Computed values

FeIr4 [#12], Zn_{Fe}, 1/6 substitution by LDA (remark: doubtful: it includes the strain energy of another functional's geometry) → substitutional energy -0.18 eV